Calculated properties

1. bare TiN(100) surface, reaction BCl3 → BCl2* + Cl* (dissociative adsorption), 1.16 nm² cell: rev-vdW-DF2//r²SCAN+rVV10 (remark: not checked against measurements) binding energy before reaction (negative if bound) -2.14 eV, reaction energy from separated reactants to product -2.00 eV, E_rxn at the most stable site found (product vs. separated reactants) -2.20 eV
2. β-Si₃N₄(0001) with surface Si-H and NH densities of 6.0 and 6.0 nm⁻², etch step (*N)2(*NH)SiH + HCl(g) → (*N)(*NH)SiHCl + *NH (HCl breaking the Si-N back bond (to *N)), 1.50 nm² cell: HSE06-D3(BJ)//r²SCAN+rVV10 with a ωB97M-V cluster correction (remark: not checked against measurements) binding energy of the reactant to the surface (negative if bound) -0.29 eV, product energy relative to the separated reactants 0.88 eV
3. Si₀.₅Ge₀.₅(100)-(2×1) with one Cl per dimer atom, etch step (*Ge)(*Si)GeCl2 + Cl(g) → (*Si)GeCl3 + *Ge• (Cl• breaking the Ge-Ge back bond; once the site has reacted with 1 Cl2), at a site where one Ge atom starts bonded to Cl at 2.18, Cl at 2.27, Si at 2.44, Ge at 2.53 Å, 1.22 nm² cell: HSE06-D3(BJ)//r²SCAN+rVV10 (remark: not checked against measurements; includes the strain of a crowded layer; one random arrangement of the alloy; without the halogen atom's spin-orbit coupling) initial-state adsorption energy E_ads (negative values indicate binding) -0.33 eV, reaction energy relative to the separated reactants -1.99 eV
4. α-cristobalite SiO₂(101) with a single-silanol surface concentration of 4.9 × 10¹⁴ cm⁻², reaction O-SiH2I* + N2O → O-SiHI(OH)* + N2 (oxidant's insertion; following O-H* + SiH2I2 → O-SiH2I* + HI; the grafted Si is bonded to one O of the surface), 1.63 nm² cell: r²SCAN+rVV10 (remark: not checked against measurements) initial-state adsorption energy ΔE_ads (negative if energetically favourable) -0.32 eV, ΔE_rxn (separated reactants → separated products) -4.13 eV, overall reaction energy at the most favourable site found (isolated reactants → isolated products) -4.24 eV, reaction energy ΔEr before product desorption, referenced to the separated reactants -4.27 eV, energy required to desorb the gaseous product 0.14 eV
5. otherwise H-passivated Si(110) surface, reaction AsH2C(CH3)3(g) → AsHC(CH3)3* + H* (dissociative adsorption) at two top atoms that face each other across a trough (bare Si and bare Si), 1.25 nm² cell: HSE06-D3(BJ)//r²SCAN+rVV10 (remark: not checked against measurements; that state lies past the path's highest saddle) binding energy before reaction (negative if bound) -1.42 eV
6. H-covered InN(000-1), reaction Ga(C2H5)3(g) + H* → Ga(C2H5)2* + C2H6(g) (exchange with a surface group; the molecule's C atom bonds to the surface group's H atom, and the rest of the molecule stays on the surface) at a surface N atom, H on three top atoms in four, 1.30 nm² cell: HSE06-D3(BJ)//r²SCAN+rVV10 (remark: not checked against measurements) binding energy before reaction (negative if bound) -2.18 eV, ΔE_rxn from the separated reactants to the separated products -1.02 eV, energy of the adsorbed products relative to the separated reactants, before desorption -1.38 eV, ΔE_des of the gaseous product 0.36 eV
7. Ge(100)-(2×1):Br with one Br per dimer atom, etch step (*Ge)2(*GeBr)GeBr + HCl(g) → (*Ge)2GeBrCl + *GeHBr (HCl breaking the Ge-Ge dimer bond), 1.28 nm² cell: HSE06-D3(BJ)//r²SCAN+rVV10 (remark: not checked against measurements) binding energy of the reactant to the surface (negative if bound) -0.20 eV, product energy relative to the separated reactants 0.50 eV
8. (100)-oriented LiF surface, ligand transfer F* + SiF3Cl → Cl* + SiF4, which hands Cl to a top Li atom (originally bonded to 5 F), 1.18 nm² cell: rev-vdW-DF2//r²SCAN+rVV10 (remark: not checked against measurements) initial-state adsorption energy E_ads (negative values indicate binding) -0.18 eV, ΔE_rxn (separated reactants → separated products) -0.15 eV, ΔE from separated reactants to adsorbed products, prior to desorption -0.31 eV, energy change on desorption of the gaseous product 0.16 eV